DFT results

Q: What does HSE06 (relaxed in HSE06) give for an O vacancy holding one H in amorphous InGaZnO4 of low density (5.24 g/cm³) (remark: a learned potential made the glass; not checked against measurements)?
A: The site-to-site standard deviation of the H incorporation energy into the vacancy from H2 gas, per H, q = 0 (empty) and q = +1 (filled), EF at the CBM is 0.37 eV and the site-to-site standard deviation of the H incorporation energy into the vacancy from H2 gas, per H, q = +2 (empty) and q = +1 (filled), EF at the CBM is 0.49 eV.